First-principles data

Within HSE06, NaLiZnTe2(11-20) (space group P3m1) (13.3 Å thick layer) is found to have a mean nearest-neighbor separation of 2.739 Å, a separation of the film's two opposite outermost atomic planes of 11.84 Å and a minimum interatomic distance of 2.552 Å.

VRhAs(100) (space group Pnma) (9.1 Å thick layer) was studied in PBEsol, where its mean nearest-neighbor separation equals 2.372 Å, its separation of the film's two opposite outermost atomic planes equals 7.208 Å and its minimum interatomic distance equals 2.275 Å.

Within r2SCAN, Fe5Pd7(100) (space group C2/m) (13.2 Å thick layer) is found to have a mean nearest-neighbor separation of 2.562 Å, a separation of the film's two opposite outermost atomic planes of 12.40 Å and a minimum interatomic distance of 2.485 Å.

RuPdGa2(110) (space group Fm-3m) (10.7 Å thick layer) was studied in r2SCAN, where its mean nearest-neighbor separation equals 2.558 Å, its separation of the film's two opposite outermost atomic planes equals 8.871 Å and its minimum interatomic distance equals 2.496 Å.

Within r2SCAN, Sr2Ag2In(100) (space group C2/c) (15.4 Å thick layer) is found to have a mean nearest-neighbor separation of 2.997 Å, a separation of the film's two opposite outermost atomic planes of 13.52 Å and a minimum interatomic distance of 2.822 Å.

The (10-10) surface of FePt5 (space group P-62m) (16.5 Å film) was studied in r2SCAN, where its mean nearest-neighbor separation equals 2.690 Å, its separation of the film's two opposite outermost atomic planes equals 15.01 Å and its minimum interatomic distance equals 2.605 Å.

Within HSE06, ordered Cs0.5K0.5NaTe(10-10) (space group P-3m1) (18.5 Å thick layer) is found to have a mean nearest-neighbor separation of 3.249 Å, a separation of the film's two opposite outermost atomic planes of 17.06 Å and a minimum interatomic distance of 2.913 Å.

Within r2SCAN, V4CuTe8(001) (space group F-43m) (16.1 Å thick layer) is found to have a mean nearest-neighbor separation of 2.615 Å, a separation of the film's two opposite outermost atomic planes of 14.04 Å and a minimum interatomic distance of 2.563 Å.

Within PBEsol, a (10-10) surface slab of Sc6MnAs2 (slab thickness of about 12 Å, indexed in the ordered cell, Sc atoms nearest the surface replaced with Ti) is found to have a mean nearest-neighbor separation of 2.652 Å, a thickness d from the bottommost to the topmost atom of 10.29 Å and a distance from a substituted site to the nearest host atom in the film of 2.482 Å.

Within r2SCAN, Sc5Bi(010) (space group Cmmm) (7.0 Å thick layer) is found to have a mean nearest-neighbor separation of 3.179 Å, a separation of the film's two opposite outermost atomic planes of 4.718 Å and a minimum interatomic distance of 3.179 Å.

The (11-20) surface of PdNiAuIn2 (space group P3m1) (8.7 Å film) was studied in r2SCAN, where its mean nearest-neighbor separation equals 2.636 Å, its separation of the film's two opposite outermost atomic planes equals 6.957 Å and its minimum interatomic distance equals 2.538 Å.

PrAl2Si2(10-11) (space group P-3m1) (6.4 Å thick layer) was studied in PBEsol, where its mean nearest-neighbor separation equals 2.539 Å, its separation of the film's two opposite outermost atomic planes equals 4.041 Å and its minimum interatomic distance equals 2.414 Å.